orthorhombic Sb2Se3 (Pnma), interstitial W
functional: HSE06
remark: a lower state may be missing; the guest may have taken a host atom's site; spin-orbit coupling matters here, and is left out; less sure for a partly filled d or f shell; this method missed its lab check
transition level above valence band (+3/+2): 0.86 eV
transition level below conduction band (+3/+2): 0.59 eV
transition level above valence band (+2/-1): 1.02 eV
transition level below conduction band (+2/-1): 0.43 eV